Simulation summary

Formula; Space group; Case; Functional; Remark; Result; observed
Ti2Mo5CrN8; P3m1; +1% biaxial strain in the (0001) plane; DFT (PBE); -; atomic volume 9.9 Å^3/atom; -
tetragonal LuGe₂TaO₆; P4/mmm, tetragonal; keeping the TiGe₂TaO₆ lattice; DFT (PBEsol); -; computed bandgap 0.00 eV; -
InGaAl2S6; Cm; -; MACE-MPA-0 (machine-learned potential); -; B_0 65 GPa; -
monoclinic Al₆P₃As₂Sb; Cm, monoclinic; -; MACE-MPA-0+D3(BJ) (machine-learned potential); -; atomic volume 22.1 Å^3/atom; -
Ti3VC2N2; R-3m; -0.8% uniaxial strain along [0001]; GFN1-xTB (tight binding); -; atomic volume 8.9 Å^3/atom; -
hexagonal Zn₄InScO₇; P6₃/mmc, hexagonal; -; DFT (r2SCAN); -; "a 3.349 Å; cell parameter along the c axis 33.22 Å; density 5.489 g/cm^3; average nearest-neighbor distance 1.986 Å; smallest first-neighbour distance of zinc 1.958 Å; longest Zn–neighbour distance in the first coordination sphere 2.027 Å"; -
trigonal Co₃Pt₄Sn₄; P3m1, trigonal; -; DFT (PBEsol); -; atomic volume 16.0 Å^3/atom; -
hexagonal Ge₅Sn; P6̄2m, hexagonal; -; DFT (LDA); -; atomic volume 23.5 Å^3/atom; -
AlB2N3; Cm; -; HSE06@PBE; -; computed lowest direct bandgap 4.648 eV; -
vanadium aluminum carbide MAX phase; -; -; PET-MAD-S 1.6 (machine-learned potential); -; atomic volume 11.8 Å^3/atom; -
CuCl; Fm-3m; -; DFT (PBEsol); doubtful; "Hill-averaged shear modulus G_H 10.44 GPa; isotropic Young's modulus in the Voigt–Reuss–Hill (VRH) scheme 30.01 GPa; elastic stiffness c11 96.58 GPa; elastic stiffness c12 72.20 GPa; elastic stiffness c44 9.41 GPa; VRH Poisson's ratio 0.438"; "CuCl (F-43m): Young's modulus 24.8 GPa; CuCl (zincblende, F-43m): shear modulus 8.78 GPa (Hill average from single-crystal stiffnesses, ultrasonic pulse), Poisson's ratio 0.396 (Hill average from single-crystal stiffnesses, ultrasonic pulse)"
trigonal KRbAl₂Ge₂O₈; P3, trigonal; (0001) in-plane biaxial strain of +2%; DFT (PBEsol); -; computed lowest direct bandgap 3.620 eV; -
TiHfCN; Cm; -; PET-OMAD-S (machine-learned potential); without LO-TO splitting; ω_max(Γ) 708 cm^-1; -
A15 Mo₃Ge; -; -; DFT (PBEsol); -; density of states within about 0.2 eV of the Fermi energy 0.520 states/eV per atom; -
tetragonal TiMoN; I4̄m2, tetragonal; -; DFT (PBEsol); -; density of states within about 0.2 eV of the Fermi energy 0.550 states/eV per atom; -
ε-Cu₃Sn; Pmmn, orthorhombic; (001) in-plane biaxial strain of +3.6%; SevenNet-l3i5 (machine-learned potential); -; "strain-induced change in total energy 9.659 meV atom⁻¹; average in-plane stress (tensile positive) 2.878 GPa"; -
monoclinic SnGe₂SiO₈; C2/m, monoclinic; [001] axis strained uniaxially by -1%; DFT (PBEsol); -; average electron effective mass 0.26 mₑ; -
trigonal NbTiSe₃Te; P3m1, trigonal; (0001) in-plane biaxial strain of +1.5%; r²SCAN+rVV10; -; "a 3.589 Å; cell parameter along the c axis 12.80 Å; density 5.875 g/cm^3; average nearest-neighbor distance 2.636 Å; smallest first-neighbour distance of niobium 2.599 Å; longest Nb–neighbour distance in the first coordination sphere 2.812 Å"; -
cubic CdPb₃Te₄; Pm3̄m, cubic; (001) in-plane biaxial strain of +1.6%; GFN1-xTB (tight binding); -; atomic volume 30.8 Å^3/atom; -
hexagonal germanium dioxide; -; -; DFT (PBEsol); doubtful; "average nearest-neighbor distance 1.752 Å; d_min(Ge–any atom) 1.752 Å"; -
cubic Y₃TiN₄; Pm3̄m, cubic; -; DFT (PBEsol); -; density of states within about 0.2 eV of the Fermi energy 0.205 states/eV per atom; -
tetragonal GeSi₅N₈; I4̄, tetragonal; -; DFT (LDA); -; lowest zone-center optical phonon frequency (negative if imaginary) 222.4 cm^-1; -
MoWS4; P-6m2; +2% biaxial strain in the (0001) plane, other dimensions held; PBE+D3(BJ); without LO-TO splitting; ω_max(Γ) 457 cm^-1; -
rhombohedral NbW; R3̄m, rhombohedral; P = 12 GPa; DFT (PBE); -; "density of states within about 0.2 eV of the Fermi energy 1.118 states/eV per atom; H − H(Cmmm) 501.7 meV atom⁻¹"; -
Mn2Co3Pt3; Pmm2; -; DFT (PBEsol); -; ΔH_f -0.09 eV per atom; -
orthorhombic CTiO₄; Pmn2₁, orthorhombic; -; DFT (PBE); doubtful; harmonic average of the effective mass of holes over crystal directions 1.080 mₑ; -
alpha-germanium nitride; -; (0001) in-plane biaxial strain of +3%; DFT (PBE); doubtful; harmonic average of the effective mass of holes over crystal directions 1.308 mₑ; -
tetragonal NbNi₉Al₂; P4/mmm, tetragonal; -; DFT (PBE); -; ΔH_f -0.41 eV per atom; -
rhombohedral GaInPSb; R3m, rhombohedral; [0001] axis strained uniaxially by +0.8%; revPBE+D3; -; atomic volume 27.6 Å^3/atom; -
monoclinic TiSiCO₆; P2, monoclinic; -; DFT (PBE); -; average distance from the Ti site to its 4 nearest neighbors 1.810 Å; -
tetragonal lutetium niobate (LuNbO₄); P4̄m2, tetragonal; P = 10 GPa; HSE06@PBE; -; computed bandgap 3.90 eV; -
triclinic Cd₃Br₄Cl₂; P1̄, triclinic; -; DFT (r2SCAN); -; average electron effective mass 0.31 mₑ; -